## Zn3CdHgSeTe4 (Pm)
BEEF-vdW results
remark: doubtful: it includes the strain energy of another functional's geometry
formation energy: -0.4 eV per atom

## Rh5Pt2 (I4/mmm)
BEEF-vdW results
remark: doubtful: it includes the strain energy of another functional's geometry
formation energy: 0.0 eV per atom